harmonic transition-state theory on r²SCAN+rVV10//rev-vdW-DF2 gives the surface reaction CH3CH_ads → CH2CH_ads + H_ads on single-crystal Co(0001) (remark: the same calculation in rev-vdW-DF2 missed its lab check on barriers) a log10 of the rate constant of the forward reaction in s⁻¹ at 200 °C of 9.6, a log10 of the rate constant of the forward reaction in s⁻¹ at 300 °C of 10.1, a log10 of the rate constant of the forward reaction in s⁻¹ at 400 °C of 10.4 and a log10(k_rev/s⁻¹) at 300 °C, per site at unit coverages of 7.6.

harmonic transition-state theory on r²SCAN+rVV10//rev-vdW-DF2 gives the surface reaction CH3CH2OH(ads) + I(ads) → CH3CH2O(ads) + HI(ads) on Cu(111) (remark: the same calculation in rev-vdW-DF2 missed its lab check on barriers; only an estimate, as no saddle converged) a log10 of the site-normalized forward rate constant in s⁻¹ at unit coverages, 200 °C of -4.0, a log10 of the site-normalized forward rate constant in s⁻¹ at unit coverages, 300 °C of -1.1, a log10 of the site-normalized forward rate constant in s⁻¹ at unit coverages, 400 °C of 1.0 and a log10(k_rev/s⁻¹) at 300 °C, per site at unit coverages of 11.4.

harmonic transition-state theory on rev-vdW-DF2 predicts that the ring-opening step C6(ring, ad) → C6(chain, ad) at the Ru(10-15) surface (chain-C6: a chain of bare carbon atoms, ring-C6: a ring of bare carbon atoms) (remark: this method missed its lab check on barriers) has a log10 of the rate constant of the forward reaction in s⁻¹ at 200 °C of 9.5, a log10 of the rate constant of the forward reaction in s⁻¹ at 300 °C of 10.2, a log10 of the rate constant of the forward reaction in s⁻¹ at 400 °C of 10.7 and a common logarithm of the rate constant of the back reaction in s⁻¹ at 300 °C of -3.8.

harmonic transition-state theory on r²SCAN+rVV10//rev-vdW-DF2 gives the dissociation of adsorbed SiF into adsorbed F and Si on Ir(211) (remark: the same calculation in rev-vdW-DF2 missed its lab check on barriers) a log10 of the rate constant of the forward reaction in s⁻¹ at 200 °C of -9.8, a log10 of the rate constant of the forward reaction in s⁻¹ at 300 °C of -5.8, a log10 of the rate constant of the forward reaction in s⁻¹ at 400 °C of -3.0 and a log10(k_rev/s⁻¹) at 300 °C, per site at unit coverages of 5.2.

harmonic transition-state theory on r²SCAN+rVV10//rev-vdW-DF2 gives the elementary step COOH* → CO* + OH* on RhAl(110) with mixed Al/Rh termination (remark: the same calculation in rev-vdW-DF2 missed its lab check on barriers; the saddle is mainly another motion than the bond's breaking) a log10 of the rate constant of the forward reaction in s⁻¹ at 200 °C of 6.4, a log10 of the rate constant of the forward reaction in s⁻¹ at 300 °C of 7.6, a log10 of the rate constant of the forward reaction in s⁻¹ at 400 °C of 8.5 and a log10(k_rev/s⁻¹) at 300 °C, per site at unit coverages of -2.3.

harmonic transition-state theory on RPBE//rev-vdW-DF2 gives the surface step WBr* + H* → W* + HBr* on a W(110) surface (remark: a lower minimum lies just before the saddle) a log10 of the site-normalized forward rate constant in s⁻¹ at unit coverages, 200 °C of -16.0, a log10 of the site-normalized forward rate constant in s⁻¹ at unit coverages, 300 °C of -10.8 and a log10 of the site-normalized forward rate constant in s⁻¹ at unit coverages, 400 °C of -7.1.

harmonic transition-state theory on RPBE//rev-vdW-DF2 predicts that the reaction Ti(CH3CH(CH2)CH3)F3* → Ti(CH3C(CH2)CH3)F3* + H* on Al-terminated γ-TiAl(110) (remark: the barrier may be too low, as DFT didn't follow the whole path) has a log10 of the rate constant of the forward reaction in s⁻¹ at 200 °C of 7.8, a log10 of the rate constant of the forward reaction in s⁻¹ at 300 °C of 8.7, a log10 of the rate constant of the forward reaction in s⁻¹ at 400 °C of 9.4 and a log10(k_rev/s⁻¹) at 300 °C, per site at unit coverages of 10.2.

harmonic transition-state theory on rev-vdW-DF2 gives the elementary step CHCHCHCHC* → CHCHCH* + CHC* on NiAl(110) with mixed Al/Ni termination (remark: this method missed its lab check on barriers) a log10 of the rate constant of the forward reaction in s⁻¹ at 200 °C of -0.5, a log10 of the rate constant of the forward reaction in s⁻¹ at 300 °C of 1.8, a log10 of the rate constant of the forward reaction in s⁻¹ at 400 °C of 3.4 and a log10(k_rev/s⁻¹) at 300 °C, per site at unit coverages of 6.6.

harmonic transition-state theory on optB88-vdW//rev-vdW-DF2 predicts that the surface reaction SiHCl3_ads → SiCl3_ads + H_ads on single-crystal Mo(321) (remark: the same calculation in rev-vdW-DF2 missed its lab check on barriers; the path may rise further; it probably has a faster way to split; only an estimate, as no saddle converged; further bonds break past the saddle) has a log10 of the rate constant of the forward reaction in s⁻¹ at 200 °C of 10.5, a log10 of the rate constant of the forward reaction in s⁻¹ at 300 °C of 10.7, a log10 of the rate constant of the forward reaction in s⁻¹ at 400 °C of 10.9, a log10(k_rev/s⁻¹) at 300 °C, per site at unit coverages of -0.8 and a log10 of the reactive sticking coefficient at 300 °C of 0.0.

harmonic transition-state theory on optB88-vdW//rev-vdW-DF2 gives AlH3(N(CH3)3)* → AlH3* + N(CH3)3* on Al/Sc-terminated Al3Sc(111) (remark: the same calculation in rev-vdW-DF2 missed its lab check on barriers; it probably has a faster way to split) a log10 of the rate constant of the forward reaction in s⁻¹ at 200 °C of 7.3, a log10 of the rate constant of the forward reaction in s⁻¹ at 300 °C of 8.4, a log10 of the rate constant of the forward reaction in s⁻¹ at 400 °C of 9.2, a log10(k_rev/s⁻¹) at 300 °C, per site at unit coverages of 7.4 and a log10 of the reactive sticking coefficient at 300 °C of 0.0.

harmonic transition-state theory on r²SCAN+rVV10//rev-vdW-DF2 predicts that the step Ti(CH3)* + H* → Ti* + CH4* on the N/Ti-terminated TiN(100) surface (remark: the same calculation in rev-vdW-DF2 missed its lab check on barriers; the saddle is only one stage's, and another may be higher; a lower minimum lies just before the saddle; DFT didn't follow the whole path) has a log10 of the site-normalized forward rate constant in s⁻¹ at unit coverages, 200 °C of 8.3, a log10 of the site-normalized forward rate constant in s⁻¹ at unit coverages, 300 °C of 9.2 and a log10 of the site-normalized forward rate constant in s⁻¹ at unit coverages, 400 °C of 9.9.

harmonic transition-state theory on rev-vdW-DF2 gives the reaction TiCl4* + Si* → TiCl3* + SiCl* on Si-terminated C54-TiSi2(111) precovered with 8.8 Si per nm² (1.36 nm² cell) (remark: this method missed its lab check on clean surfaces' barriers; the barrier may be too low, as DFT didn't follow the whole path; DFT didn't follow the whole path; may be too fast, as any rise to the separated fragments isn't counted) a log10 of the site-normalized forward rate constant in s⁻¹ at unit coverages, 200 °C of 10.6, a log10 of the site-normalized forward rate constant in s⁻¹ at unit coverages, 300 °C of 10.9 and a log10 of the site-normalized forward rate constant in s⁻¹ at unit coverages, 400 °C of 11.0.

harmonic transition-state theory on RPBE//rev-vdW-DF2 gives CoCl2_ads → CoCl_ads + Cl_ads on silicon-terminated CoSi2(111) a log10 of the rate constant of the forward reaction in s⁻¹ at 200 °C of 9.4, a log10 of the rate constant of the forward reaction in s⁻¹ at 300 °C of 10.0, a log10 of the rate constant of the forward reaction in s⁻¹ at 400 °C of 10.4, a log10(k_rev/s⁻¹) at 300 °C, per site at unit coverages of 9.6 and a log10 of the reactive sticking coefficient at 300 °C of 0.0.

harmonic transition-state theory on rev-vdW-DF2 gives SiCl3OCH(CH2N(CH3)2)(CH3)* → dmap* + SiCl3* on Si-terminated NiSi2(111) (dmap: 1-dimethylamino-2-propoxide) (remark: this method missed its lab check on barriers; a lower path, on which other bonds change too, may exist; only an estimate, as no saddle converged) a log10 of the rate constant of the forward reaction in s⁻¹ at 200 °C of -2.9, a log10 of the rate constant of the forward reaction in s⁻¹ at 300 °C of -0.3, a log10 of the rate constant of the forward reaction in s⁻¹ at 400 °C of 1.6, a log10(k_rev/s⁻¹) at 300 °C, per site at unit coverages of -6.8 and a log10 of the reactive sticking coefficient at 300 °C of -9.8.

harmonic transition-state theory on r²SCAN+rVV10//rev-vdW-DF2 predicts that MoO2Br(ads) → MoOBr(ads) + O(ads) on Si-terminated tetragonal MoSi2(112) (remark: the same calculation in rev-vdW-DF2 missed its lab check on barriers; the surface itself rearranges) has a log10 of the rate constant of the forward reaction in s⁻¹ at 200 °C of 1.7, a log10 of the rate constant of the forward reaction in s⁻¹ at 300 °C of 3.6 and a log10 of the rate constant of the forward reaction in s⁻¹ at 400 °C of 5.0.

harmonic transition-state theory on rev-vdW-DF2 gives the reaction Al(N(CH3)2)3Cl* → Al(N(CH3)2)2Cl* + N(CH3)2* on Al-terminated θ-CuAl2(001) (remark: this method missed its lab check on barriers) a log10 of the rate constant of the forward reaction in s⁻¹ at 200 °C of 7.1, a log10 of the rate constant of the forward reaction in s⁻¹ at 300 °C of 8.1, a log10 of the rate constant of the forward reaction in s⁻¹ at 400 °C of 8.8 and a log10(k_rev/s⁻¹) at 300 °C, per site at unit coverages of 5.9.

harmonic transition-state theory on rev-vdW-DF2 gives the reaction Al(CH3)Cl* → AlCl* + CH3* on Rh(111) (remark: this method missed its lab check on barriers) a log10 of the rate constant of the forward reaction in s⁻¹ at 200 °C of 10.6, a log10 of the rate constant of the forward reaction in s⁻¹ at 300 °C of 10.9, a log10 of the rate constant of the forward reaction in s⁻¹ at 400 °C of 11.1 and a log10(k_rev/s⁻¹) at 300 °C, per site at unit coverages of 10.0.

harmonic transition-state theory on optB88-vdW//rev-vdW-DF2 predicts that the reaction NbCp(CO)3* → Nb(CO)3* + (Cp)* on Si-terminated NbSi2(10-12) (remark: the same calculation in rev-vdW-DF2 missed its lab check on barriers; the surface itself rearranges; the saddle has no imaginary mode on a rigid slab; the barrier may be too low, as DFT didn't follow the whole path; the barrier may be far too high, as the path may not begin at the reactant's lowest pose; DFT didn't follow the whole path) has a log10 of the rate constant of the forward reaction in s⁻¹ at 200 °C of -3.3, a log10 of the rate constant of the forward reaction in s⁻¹ at 300 °C of -0.4 and a log10 of the rate constant of the forward reaction in s⁻¹ at 400 °C of 1.6.

harmonic transition-state theory on optB88-vdW//rev-vdW-DF2 gives the reaction CH2C* → CH2* + C* on Sc/Si-terminated ScSi(010) (axes c < a < b) (remark: the same calculation in rev-vdW-DF2 missed its lab check on barriers; the program warned about an electronic state) a log10 of the rate constant of the forward reaction in s⁻¹ at 200 °C of -4.3, a log10 of the rate constant of the forward reaction in s⁻¹ at 300 °C of -1.2, a log10 of the rate constant of the forward reaction in s⁻¹ at 400 °C of 1.0 and a log10(k_rev/s⁻¹) at 300 °C, per site at unit coverages of 6.6.

harmonic transition-state theory on rev-vdW-DF2 gives CH3_ad → CH2_ad + H_ad on δ-Ni2Si (100) (Ni-terminated, axes b < a < c) (remark: this method missed its lab check on barriers; the saddle has no imaginary mode on a rigid slab) a log10 of the rate constant of the forward reaction in s⁻¹ at 200 °C of 6.5, a log10 of the rate constant of the forward reaction in s⁻¹ at 300 °C of 7.7, a log10 of the rate constant of the forward reaction in s⁻¹ at 400 °C of 8.5 and a log10(k_rev/s⁻¹) at 300 °C, per site at unit coverages of 10.8.

harmonic transition-state theory on optB88-vdW//rev-vdW-DF2 gives the reaction AlH(CH3)2F* → AlH(CH3)F* + CH3* on Al-terminated RuAl(100) (remark: the same calculation in rev-vdW-DF2 missed its lab check on barriers; an earlier saddle may be higher) a log10 of the rate constant of the forward reaction in s⁻¹ at 200 °C of 6.7, a log10 of the rate constant of the forward reaction in s⁻¹ at 300 °C of 7.7, a log10 of the rate constant of the forward reaction in s⁻¹ at 400 °C of 8.4 and a log10(k_rev/s⁻¹) at 300 °C, per site at unit coverages of 6.2.

harmonic transition-state theory on optB88-vdW//rev-vdW-DF2 predicts that the AlH(CH3)2 + TaCl5 → AlH(CH3)2Cl + TaCl4 reaction with all species adsorbed on Al-terminated Al3Ta(110) (remark: the same calculation in rev-vdW-DF2 missed its lab check on barriers) has a log10 of the site-normalized forward rate constant in s⁻¹ at unit coverages, 200 °C of 7.4, a log10 of the site-normalized forward rate constant in s⁻¹ at unit coverages, 300 °C of 8.2 and a log10 of the site-normalized forward rate constant in s⁻¹ at unit coverages, 400 °C of 8.8.

harmonic transition-state theory on r²SCAN+rVV10//rev-vdW-DF2 gives the reaction CH3C* → CH3* + C* on Si-terminated HfSi(210) (axes b < c < a) (remark: the same calculation in rev-vdW-DF2 missed its lab check on barriers) a log10 of the rate constant of the forward reaction in s⁻¹ at 200 °C of -8.5, a log10 of the rate constant of the forward reaction in s⁻¹ at 300 °C of -4.7 and a log10 of the rate constant of the forward reaction in s⁻¹ at 400 °C of -1.9.

harmonic transition-state theory on r²SCAN+rVV10//rev-vdW-DF2 gives the elementary step CH2NH2* → CH2* + NH2* on the Ru/Si-terminated (110) surface of RuSi in the CsCl structure type (remark: the same calculation in rev-vdW-DF2 missed its lab check on barriers; the barrier may be too low, as DFT didn't follow the whole path) a log10 of the rate constant of the forward reaction in s⁻¹ at 200 °C of 0.3, a log10 of the rate constant of the forward reaction in s⁻¹ at 300 °C of 2.7, a log10 of the rate constant of the forward reaction in s⁻¹ at 400 °C of 4.4 and a log10(k_rev/s⁻¹) at 300 °C, per site at unit coverages of 3.8.